r2SCAN meta-GGA gives FePdTeO6 (P42nm) a formation energy of -1.04 eV per atom. r2SCAN meta-GGA predicts that hexagonal Ag2HfF6 (P-62m) has a formation energy of -2.80 eV per atom. r2SCAN meta-GGA gives a randomly mixed alloy of Ir0.492Rh0.508 (Fm-3m) a formation energy of -0.02 eV per atom. r2SCAN+rVV10 gives triclinic ordered GeSe0.875S0.125 (P-1) a formation energy of -0.22 eV per atom. r2SCAN meta-GGA predicts that rhombohedral Zr3Ta2C5 (R-3m) has a formation energy of -0.92 eV per atom. r2SCAN+rVV10 predicts that Nb2CSe2 (R-3m) has a formation energy of -0.92 eV per atom. r2SCAN+U predicts that a randomly mixed alloy of Sr0.25Ca0.75V3O7 (Pnma) has a formation energy of -2.71 eV per atom. r2SCAN meta-GGA gives orthorhombic LiEr3Hg2 (Cmmm) a formation energy of -0.39 eV per atom. r2SCAN meta-GGA gives monoclinic Ti3TaO8 (P2) a formation energy of -3.24 eV per atom. In experiments on Nd3S4 (I-43d), the formation enthalpy is -388 kcal/mol (298 K). r2SCAN meta-GGA gives Th3P4-type Nd3S4 a formation energy of -2.33 eV per atom. r2SCAN meta-GGA gives scheelite-type lutetium orthovanadate (I4_1/a) a formation energy of -3.23 eV per atom. r2SCAN+rVV10 predicts that a randomly mixed alloy of SrMg2Sb0.476As1.524 (P-3m1) has a formation energy of -1.09 eV per atom. r2SCAN+rVV10 gives orthorhombic Bi3GeS6 (Cmc2_1) a formation energy of -0.33 eV per atom. r2SCAN+U predicts that a randomly mixed alloy of VTiO3 (C2/c) has a formation energy of -2.85 eV per atom. r2SCAN+rVV10 predicts that LiGa(NH2)4 (P21/c) has a formation energy of -0.48 eV per atom. r2SCAN+rVV10 predicts that monoclinic BiPaS4 (C2/m) has a formation energy of -1.19 eV per atom. r2SCAN meta-GGA predicts that a randomly mixed alloy of SrHf0.875Sn0.125O3 (I4/mcm) (remark: The cell didn't keep the structure that is given, since the atoms of one kind of site moved 0.33 Å together, so its values are those of a distorted form) has a formation energy of -3.50 eV per atom. r2SCAN meta-GGA gives rhombohedral niobium gallium carbide (R3m) a formation energy of -0.60 eV per atom. r2SCAN+rVV10 predicts that triclinic NaCu2HfCl8 (P-1) has a formation energy of -1.55 eV per atom. r2SCAN+rVV10 predicts that orthorhombic BaSr2Au (Cmcm) has a formation energy of -0.39 eV per atom. r2SCAN+rVV10 gives TaSeS (P-3m1) a formation energy of -1.07 eV per atom. r2SCAN meta-GGA predicts that rhombohedral V5Ga2C3 (R-3m) has a formation energy of -0.60 eV per atom. r2SCAN+rVV10 predicts that monoclinic chromium antimony trisulfide (P2_1/m) has a formation energy of -0.63 eV per atom. r2SCAN meta-GGA predicts that a randomly mixed alloy of Ni1.5Fe1.5Ge (Pm-3m) has a formation energy of -0.11 eV per atom.